Simulation summary

compound & symmetry & system & method & remark & result \\
\hline
4H-SiC(0001) with each outermost Si atom capped by a single OH & - & reaction O-H* + MoO2Cl2 → O-MoO2Cl* + HCl, 0.98 nm² cell & optB88-vdW//r²SCAN+rVV10 & not checked against measurements; on the hexagonally stacked one of this polytype's two terraces & ΔE$_{rxn}$ (separated reactants → adsorbed products) -0.66 eV; overall reaction energy, separated reactants to separated products -0.30 eV; by-product desorption energy 0.36 eV \\
pseudomorphic tungsten on a bare TaC (100) surface & - & 3 monolayers & r²SCAN+rVV10 & - & electron work function 4.28 eV; minimum first-layer–substrate C distance 2.07 Å; atoms-in-molecules (AIM) charge per atom of the first layer 0.17 e; unsigned Hirshfeld spin moment per atom in the outermost layer 0.79 μB; d-band center of the topmost atomic layer (E$_{F}$ = 0) 0.03 eV \\
monoclinic HfO$_{2}$ & P2$_{1}$/c & N$_\text{i}$-N$_\text{i}$, charge -1, Ci symmetry, atom: the other of the defect's two N, with 1 N and 3 Hf as neighbours & r2SCAN & - & highest single-atom vibrational wavenumber with all other atoms frozen 1461 1/cm; single-atom vibrational frequency along the axis of intermediate stiffness with all other atoms frozen 564 1/cm; Einstein wavenumber along the softest principal axis (all other atoms fixed) 389 1/cm \\
low-density a-InGaZnO$_{4}$ (ρ = 4.75 g/cm³) & - & O atom (bonded to 2 In and 1 Ga at 1.83 to 2.14 Å), defect-free, quenched sample 2 & r²SCAN with semicore states & such values missed their lab check; a learned potential made the glass & ¹⁷O quadrupole coupling constant (C_Q) 4.90 MHz \\